Computed values

| Compound | Case | Theory | Result |
|---|---|---|---|
| Zn solutes at the symmetric Σ11 (113)[11̄0] tilt boundary in fcc Rh | substituted for Rh, areal solute concentration 2.78 atoms/nm² | DFT-r2SCAN | nearest-neighbor Zn-Rh distance (shortest) 2.52 Å; Bader charge of the Zn solute 0.49 e; extra boundary-normal displacement of the grains compared with the clean boundary (positive = expansion) -0.01 Å |
| interstitial carbon at an asymmetric 70° grain boundary in hexagonal close-packed ruthenium, boundary planes (10 6̄ 4̄ 1)/(8 6̄ 2̄ 9̄) | site at rank 49 of 94 in descending stability according to a machine-learned interatomic potential, solute atoms per area 0.99 nm⁻² | DFT-r2SCAN | nearest-neighbor C-Ru distance (shortest) 1.99 Å; Bader charge of the C solute -0.89 e; carbon solute atomic volume from Voronoi tessellation 8.4 Å³ |